Calculated properties

HfO2 [P21/c], baddeleyite structure, axes a < b < c, β = 100°, in compression along [001], other stresses relaxed by r2SCAN meta-GGA => length of the most stretched Hf–O bond at 18% compressive strain 2.145 Å